Calculated properties

Sc2CoAl4Si2 (space group I4/mmm) | anisotropic Eliashberg theory in r²SCAN | T_c (anisotropic Eliashberg, r2SCAN, any SOC correction included): 0.0 K